Within optB88-vdW//r²SCAN+rVV10, bis(ethylcyclopentadienyl)ruthenium adsorbed on a full inhibitor layer of acetylacetone (enol) (bound by Hacac → C5H7O2* + ½ H2; 3.4 per nm²), less one molecule per cell, on pristine (100) surface of TiN (1.78 nm² periodic slab model) (remark: not checked against measurements; its electronic state is in doubt) is found to have an adsorption energy for molecular (undissociated) adsorption, negative if favorable of -0.79 eV. Within ωB97M-V//r²SCAN+rVV10, tetrakis(dimethylamido)hafnium adsorbed on a full inhibitor layer of 1,2,4-triazole (bound by triazole + NH2* → C2H2N3* + NH3; 3.4 per nm²), less one molecule per cell, on amorphous Si3N4 with 4.3 NH2 and 4.3 NH per nm² (1.16 nm² cell) (remark: not checked against measurements; one patch of a glass that a learned potential made; the slab has a lower form) is found to have an adsorption energy for molecular (undissociated) adsorption, negative if favorable of -1.58 eV. HfCl4 adsorbed on a full inhibitor layer of acetylacetone (enol) (bound by Hacac + OH* → C5H7O2* + H2O; 3.1 per nm²) on amorphous Ta2O5 with 4.7 OH per 100 Å² of surface (1.27 nm² periodic slab model) was studied in optB88-vdW//r²SCAN+rVV10 (remark: not checked against measurements; one patch of a glass that a learned potential made; the slab has a lower form), where its adsorption energy for molecular (undissociated) adsorption, negative if favorable equals -1.79 eV. Tricarbonyl(trimethylenemethane)ruthenium adsorbed on a full inhibitor layer of CF3COOH (bound by CF3COOH → C2O2F3* + ½ H2; 6.3 per nm²), less one molecule per cell, on clean Ru(0001) surface (1.57 nm² periodic slab model) was studied in rev-vdW-DF2//r²SCAN+rVV10 (remark: not checked against measurements), where its adsorption energy for molecular (undissociated) adsorption, negative if favorable equals -0.25 eV.